{"compound": "orthorhombic TiCo6Al6 intermetallic", "space_group": "#71", "system": "+1% (001) biaxial strain", "method": "EAM (force field)", "remark": "doubtful: it relaxed to a cell whose proportions differ from the given one's by over 8%", "volume [Å3/atom]": 15}
{"compound": "trigonal vanadium tin platinum selenide VSn2Pt2Se10", "space_group": "#164", "method": "rev-vdW-DF2", "volume [Å3/atom]": 23}
{"compound": "hexagonal silver nickel sulfide AgNiS2", "space_group": "#194", "method": "rMS-RPBEl", "volume [Å3/atom]": 18}
{"compound": "cubic CrSn intermetallic", "space_group": "#198", "method": "MACE-MPA-0 (machine-learned potential)", "remark": "not the ground state", "volume [Å3/atom]": 18}